With rev-vdW-DF2//r²SCAN+rVV10, we obtain for the reaction H* + H* → H2(g) (recombinative desorption) at neighbouring atoms of two dimers in one row (Si-H and Si-H) on Si(001)-2×1 surface with a single subsurface Ga atom beneath the reactive site, otherwise clean (2.36 nm² surface cell) (remark: r2SCAN+rVV10 missed its lab check on barriers; a bare dimer is flat rather than buckled in some state) an E$_{a}$ of 1.91 eV and a reverse barrier height with respect to the products in their adsorbed state of 0.02 eV.
Calculations on substitutional Ti at the Co site 0.7 Å below the Si-terminated CoSi$_{2}$(111) surface with r²SCAN+rVV10 on rescaled rev-vdW-DF2 geometries (remark: the same calculation in rev-vdW-DF2 missed its lab check on pure metals; the thin clean slab is slightly more stable with its upper planes slid) yield a ΔE for host + Ti(s) → host with Ti replacing one Co + Co(s, ferromagnetic) of 0.86 eV.
Calculations on single Ir atom on freestanding pristine monolayer GaS with rev-vdW-DF2 on r²SCAN+rVV10 geometries (remark: not checked against measurements; a trap on the path costs more to leave) yield an E$_{b}$ for penetration through the sheet, from the landing site of 0.41 eV.
With optB88-vdW//rev-vdW-DF2, we obtain for the dissociation of adsorbed CHNH$_{2}$ into adsorbed CNH$_{2}$ and H on the Al/Co-terminated CoAl(110) surface (remark: the same calculation in rev-vdW-DF2 missed its lab check; the saddle is mainly another motion than the bond's breaking) an energy barrier for the surface reaction from the adsorbed initial state of 0.19 eV.